Calculated properties

| Crystal | Case | Theory | Remark | E_coads of both molecules before reaction (negative if bound) [eV] |
|---|---|---|---|---|
| a-SiO2, surface OH number density = 4.1 per nm² | etch step (*O)SiF3 + HF(g) + NH3(g) → *OH + NH3(g) + SiF4(g) (HF breaking the last Si-O back bond, with NH3 as the proton's relay; once the site has reacted with 1 HF), one Si at the site coordinated before the step to F at 1.56, 1.57 and 1.57 Å and O at 1.59 Å, 1.45 nm² simulation cell | RPBE//r2SCAN+rVV10 | not checked against measurements; a proton is already shared or passed in the adsorbed state; one patch of a glass that a learned potential made; one site of one small amorphous model; the surface is metastable, as it has a lower form | -1.05 |